At the DFT-HSE06 level, Mn$_3$Fe$_5$ [R32, No. 155] shows a formation enthalpy of 0.25 eV per atom.
According to r2SCAN+rVV10, Pd$_3$IrGeSi$_3$ [R3, No. 146] has a formation enthalpy of -0.35 eV per atom.
According to TM, Hg$_3$Be$_3$Se$_4$Te$_2$ [P3m1, No. 156] has a formation enthalpy of -0.24 eV per atom.
According to DFT-r2SCAN, SrAu$_2$Zn [R-3m, No. 166] has a formation enthalpy of -0.61 eV per atom.
According to DFT-r2SCAN, LiH$_2$PO$_3$S [Cm, No. 8] has a formation enthalpy of -1.58 eV per atom.
According to PET-OMat-S (machine-learned potential), TiZrTaSe$_6$ [P3m1, No. 156] (remark: doubtful: it includes the strain energy of another functional's geometry) has a formation enthalpy of -1.05 eV per atom.
At the DFT-r2SCAN level, AlAgCu$_2$ [P4mm, No. 99] shows a formation enthalpy of -0.06 eV per atom.
At the optB86b-vdW level, In$_2$SSe$_2$ [R-3m, No. 166] shows a formation enthalpy of -0.53 eV per atom.
According to WC, In$_5$P$_2$As$_3$ [I-4m2, No. 119] has a formation enthalpy of -0.19 eV per atom.
According to DFT-PBEsol, SrHfV2O8 [P-3m1] has a formation enthalpy of -2.88 eV per atom.
According to PBEsol+D3(BJ), NaInSe$_2$ [R-3m, No. 166] has a formation enthalpy of -0.82 eV per atom.
At the DFT-r2SCAN level, Hf2TaNbGe2 [P-4m2] shows a formation enthalpy of -0.65 eV per atom.
According to DFT-HSE06, MoRu$_4$Al$_3$ [P4/mmm, No. 123] has a formation enthalpy of -0.77 eV per atom.
According to MACE-MPA-0 (machine-learned potential), NaGeSb [P3m1, No. 156] has a formation enthalpy of -0.17 eV per atom.
At the rVV10 level, InGeTe$_3$ [R-3, No. 148] shows a formation enthalpy of -0.16 eV per atom.
According to DFT-PBEsol, Sr2Cu2NiO2Se2 [I4/mmm] has a formation enthalpy of -1.34 eV per atom.
According to DFT (LDA), Pd$_2$GeSi [P4mm, No. 99] has a formation enthalpy of -0.49 eV per atom.
According to DFT-HSE06, CdAl$_4$As$_4$S [R3m, No. 160] (remark: doubtful: it includes the strain energy of another functional's geometry) has a formation enthalpy of -0.67 eV per atom.
According to DFT-r2SCAN, B$_5$N$_2$As$_2$Sb [R3m, No. 160] has a formation enthalpy of 0.37 eV per atom.
According to GAM, Mg$_2$LaTaO$_6$ [R-3, No. 148] has a formation enthalpy of -2.48 eV per atom.
According to SCAN, Li$_2$TeI$_3$Br$_3$ [Cm, No. 8] (remark: doubtful: it includes the strain energy of another functional's geometry) has a formation enthalpy of -1.02 eV per atom.
According to DFT-HSE06, Be$_2$CdZnTe$_4$ [P3m1, No. 156] has a formation enthalpy of -0.47 eV per atom.
At the DFT-PBEsol level, Ca$_2$Fe$_3$CoSi$_2$P$_2$ [C2, No. 5] shows a formation enthalpy of -0.79 eV per atom.
According to DFT-HSE06, KGaF$_4$ [P4/mmm, No. 123] has a formation enthalpy of -2.86 eV per atom.